With r²SCAN+rVV10 with HSE06 band edges, we obtain for R$\bar{3}$m NaTmS$_2$(10$\bar{1}$4) covered by Fm$\bar{3}$m Ni(100) (remark: this method failed a lab check: a barrier's change between two metals on one substrate; 4f levels left out) a Φ$_{Bn}$ of 0.711 eV and a Φ$_{Bp}$ of 2.46 eV. Calculations on R$\bar{3}$m NiBr$_2$(0001) covered by P6$_3$/mmc Hf(0001) with r²SCAN+rVV10 with HSE06 band edges (remark: this method failed a lab check: a barrier's change between two metals on one substrate) yield a Φ$_{Bn}$ of 1.00 eV and a Φ$_{Bp}$ of 2.28 eV. Calculations on Pnnm InS(010) covered by Fm$\bar{3}$m Cu(111) with r²SCAN+rVV10 with HSE06 band edges (remark: this method failed a lab check: a barrier's change between two metals on one substrate) yield a Φ$_{Bn}$ of 0.784 eV and a Φ$_{Bp}$ of 1.10 eV. Calculations on the interface between Nb and Ga$_2$AsSb(001) with r²SCAN with HSE06 band edges (remark: this method failed a lab check: a barrier's change between two contacts on one III–V crystal; this method failed a lab check: a barrier's change between two nitrides or other such compounds on Si or Ge) yield a Φ$_{Bn}$ of 0.151 eV and a Φ$_{Bp}$ of 0.260 eV. With r²SCAN+rVV10 with HSE06 band edges, we obtain for R$\bar{3}$c Al$_2$O$_3$(01$\bar{1}$2) covered by Fm$\bar{3}$m Au(111) (remark: this method failed a lab check: a barrier's change between two metals on one substrate) a Φ$_{Bn}$ of 4.44 eV and a Φ$_{Bp}$ of 3.75 eV. As measured, Au on Al2O3 (amorphous) has a Schottky barrier for electrons of 4.1 eV (ALD film on (100) Si, not crystallized, internal photoemission). Calculations on Pa$\bar{3}$ MgTe$_2$(100) covered by Fm$\bar{3}$m Ni(100) with r²SCAN+rVV10 with HSE06 band edges (remark: this method failed a lab check: a barrier's change between two metals on one substrate) yield a Φ$_{Bn}$ of 0.601 eV and a Φ$_{Bp}$ of 1.14 eV. Calculations on Zn(0001) on MgO(110) (rock salt structure) with r²SCAN+rVV10 with HSE06 band edges yield a Φ$_{Bn}$ of 2.84 eV. With r²SCAN+rVV10 with HSE06 band edges, we obtain for P$\bar{3}$m1 MgBr$_2$(0001) covered by Pm$\bar{3}$m TmTl(111) (remark: this method failed a lab check: a barrier's change between two metals on one substrate; 4f levels left out) a Φ$_{Bn}$ of 0.0514 eV and a Φ$_{Bp}$ of 5.41 eV. Calculations on Cu(111) on YVO$_4$(100) (zircon type) with r²SCAN+rVV10 with HSE06 band edges yield a Φ$_{Bn}$ of 0.449 eV. With r²SCAN+rVV10 with HSE06 band edges, we obtain for R$\bar{3}$m LiRhO$_2$(0001) covered by Fm$\bar{3}$m NiSi$_2$(111), lattice match 2 (remark: this method failed a lab check: a barrier's change between two metals on one substrate) a Φ$_{Bn}$ of 2.24 eV and a Φ$_{Bp}$ of 1.14 eV. With r²SCAN+rVV10 with HSE06 band edges, we obtain for P3$_1$21 Se(10$\bar{1}$0) covered by Pm$\bar{3}$m ZrRu(110) (remark: this method failed a lab check: a barrier's change between two metals on one substrate) a Φ$_{Bn}$ of 0.882 eV and a Φ$_{Bp}$ of 0.693 eV. With r²SCAN+rVV10 with HSE06 band edges, we obtain for P$\bar{4}$m2 AlInP$_2$(001) [zincblende (100)] covered by Fm$\bar{3}$m HoAs(100) (remark: this method failed a lab check: a barrier's change between two metals on one substrate; 4f levels left out) a Φ$_{Bn}$ of 1.52 eV and a Φ$_{Bp}$ of 0.664 eV. Calculations on I$\bar{4}$2d AgGaSe$_2$(101) covered by Fm$\bar{3}$m PtIn$_2$(110) with r²SCAN+rVV10 with HSE06 band edges (remark: this method failed a lab check: a barrier's change between two metals on one substrate) yield a Φ$_{Bn}$ of 0.507 eV and a Φ$_{Bp}$ of 0.882 eV. With r²SCAN+rVV10 with HSE06 band edges, we obtain for 1L MoTe$_2$ in contact with Ni(111) (remark: this method failed a lab check: a barrier's change between two contacts, against spectra) a Φ$_{Bn}$ of 0.697 eV and a Φ$_{Bp}$ of 0.679 eV. With r²SCAN+rVV10 with HSE06 band edges, we obtain for P4$_2$/mnm MgF$_2$(110) covered by Im$\bar{3}$m Ta(110) (remark: this method failed a lab check: a barrier's change between two metals on one substrate) a Φ$_{Bn}$ of 2.65 eV and a Φ$_{Bp}$ of 6.98 eV. With r²SCAN+rVV10 with HSE06 band edges, we obtain for Cr(110) on Ga$_2$O$_3$(100) (β-gallia structure) a Φ$_{Bn}$ of 0.133 eV. With r²SCAN with hybrid band edges, we obtain for Hf$_{0.8}$Y$_{0.2}$O$_{1.63}$N$_{0.18}$/GaN (remark: a learned potential made the glass; this method failed a lab check: barrier for electrons) a conduction band offset (barrier for electrons) of 1.57 eV. With r²SCAN+rVV10 with HSE06 band edges, we obtain for P6/mmm NbAu2(10-10) on P42/mnm MnO2(100) (remark: this method failed a lab check: a barrier's change between two metals on one substrate) a Φ$_{Bn}$ of 0.175 eV and a Φ$_{Bp}$ of 1.60 eV. With r²SCAN+rVV10 with HSE06 band edges, we obtain for Fm$\bar{3}$m YN(100) covered by Fm$\bar{3}$m Pt(111) (remark: this method failed a lab check: a barrier's change between two metals on one substrate) a Φ$_{Bn}$ of 0.160 eV and a Φ$_{Bp}$ of 0.905 eV. With r²SCAN+rVV10 with HSE06 band edges, we obtain for C2/c SrAl$_4$O$_7$(001) covered by Fm$\bar{3}$m Pt(110) (remark: this method failed a lab check: a barrier's change between two metals on one substrate) a Φ$_{Bn}$ of 3.06 eV and a Φ$_{Bp}$ of 2.54 eV. Calculations on Pt(001) on ZrO2(−111) (baddeleyite structure) with r²SCAN+rVV10 with HSE06 band edges yield a Φ$_{Bn}$ of 2.29 eV. With r²SCAN with HSE06 band edges, we obtain for ZrSi2 on AlAs(110) (remark: this method failed a lab check: a barrier's change between two contacts on one III–V crystal; this method failed a lab check: a barrier's change between two nitrides or other such compounds on Si or Ge) a Φ$_{Bn}$ of 0.827 eV and a Φ$_{Bp}$ of 1.17 eV. With r²SCAN+rVV10 with HSE06 band edges, we obtain for P4$_2$/nmc HfO$_2$(100) covered by P6$_3$/mmc Ti$_2$AlN(0001), lattice match 3 (remark: this method failed a lab check: a barrier's change between two metals on one substrate) a Φ$_{Bn}$ of 1.20 eV and a Φ$_{Bp}$ of 5.11 eV. Calculations on P4/nmm SnO(001) covered by P6$_3$/mmc PtSn(10$\bar{1}$0) with r²SCAN+rVV10 with HSE06 band edges (remark: this method failed a lab check: a barrier's change between two metals on one substrate) yield a Φ$_{Bn}$ of -0.252 eV and a Φ$_{Bp}$ of 0.494 eV. With r²SCAN+rVV10 with HSE06 band edges, we obtain for Fm$\bar{3}$m Ar(110) covered by C2/m CuAl(001) (remark: this method failed a lab check: a barrier's change between two metals on one substrate) a Φ$_{Bn}$ of 3.73 eV and a Φ$_{Bp}$ of 6.68 eV. Calculations on Au(111) on La2SiO5(−101) (X1 oxyorthosilicate structure) with r²SCAN+rVV10 with HSE06 band edges yield a Φ$_{Bn}$ of 3.56 eV. With r²SCAN+rVV10 with HSE06 band edges, we obtain for P3$_1$21 GaPO$_4$(10$\bar{1}$2) covered by Fm$\bar{3}$m Cu(110), lattice match 3 (remark: this method failed a lab check: a barrier's change between two metals on one substrate) a Φ$_{Bn}$ of 3.13 eV and a Φ$_{Bp}$ of 3.58 eV. With r²SCAN+rVV10 with HSE06 band edges, we obtain for C2/m Ga$_2$O$_3$(100) covered by Fm$\bar{3}$m Ag(110) (remark: this method failed a lab check: a barrier's change between two metals on one substrate) a Φ$_{Bn}$ of 0.234 eV and a Φ$_{Bp}$ of 3.93 eV. With r²SCAN+rVV10 with HSE06 band edges, we obtain for I$\bar{4}$2m Cu$_2$CdGeSe$_4$(001) covered by Fm$\bar{3}$m Pt(100) (remark: this method failed a lab check: a barrier's change between two metals on one substrate) a Φ$_{Bn}$ of 0.0361 eV and a Φ$_{Bp}$ of 0.792 eV. With r²SCAN+rVV10 with HSE06 band edges, we obtain for Pm-3m MgPd(110) on P-4m2 Si3Ge(112) [diamond structure (110)] (remark: this method failed a lab check: a barrier's change between two metals on one substrate) a Φ$_{Bn}$ of 0.486 eV and a Φ$_{Bp}$ of 0.339 eV. With r²SCAN+rVV10 with HSE06 band edges, we obtain for P63/mmc RhTe(10-10) on Fd-3m Si(110), fit 2 (remark: this method failed a lab check: a barrier's change between two metals on one substrate) a Φ$_{Bn}$ of 0.645 eV and a Φ$_{Bp}$ of 0.470 eV. With r²SCAN with HSE06 band edges, we obtain for the interface between PtGa$_2$ and GaAs(100) (remark: this method failed a lab check: a barrier's change between two contacts on one III–V crystal; this method failed a lab check: a barrier's change between two nitrides or other such compounds on Si or Ge) a Φ$_{Bn}$ of 0.824 eV and a Φ$_{Bp}$ of 0.402 eV.